Compound & Symmetry & Functional & V/N [Å³ per atom] \\
\hline
Hf27P16 & Immm & r2SCAN & 17.6 \\
BaCa4Au4 & P42/n & r2SCAN & 31.6 \\
Ca2Ag4Al5 & Immm & r2SCAN & 20.3 \\
NdPt4In & F-43m & r2SCAN & 18.7 \\